{"formula": "VZnO₃(001) slab", "sg": "#2", "case": "10.0 Å thick", "xc": "r²SCAN", "surface energy γ [J/m²]": 0.56}
{"formula": "AlIn₂Sb₃(100) slab", "sg": "#36", "case": "8.9 Å thick", "xc": "HSE", "remark": "doubtful: it includes the strain energy of another functional's geometry", "surface energy γ [J/m²]": 0.36}
{"formula": "CdMgS₂(100) slab", "sg": "#33", "case": "10.6 Å thick", "xc": "GGA-PBEsol", "surface energy γ [J/m²]": 0.49}
{"formula": "Al₄Ga₂Ba(110) slab", "sg": "#65", "case": "8.6 Å thick", "xc": "r²SCAN", "surface energy γ [J/m²]": 0.67}
{"formula": "MgTi2Mo", "sg": "P4/mmm", "case": "(110) surface, 4.5 Å film", "xc": "WC", "remark": "doubtful: it includes the strain energy of another functional's geometry", "surface energy γ [J/m²]": 1.90}
{"formula": "MgNi2Sb", "sg": "Fm-3m", "case": "(110) surface, 6.5 Å film", "xc": "r²SCAN", "surface energy γ [J/m²]": 0.90}
{"formula": "Ba2RhNi", "sg": "R3m", "case": "(11-20) surface, 8.5 Å film", "xc": "HSE", "remark": "doubtful: it includes the strain energy of another functional's geometry", "surface energy γ [J/m²]": 0.40}
{"formula": "Pd₃PtTe₈(101̄0) slab", "sg": "#164", "case": "3.5 Å thick", "xc": "PET-OMat-S (machine-learned potential)", "surface energy γ [J/m²]": 0.19}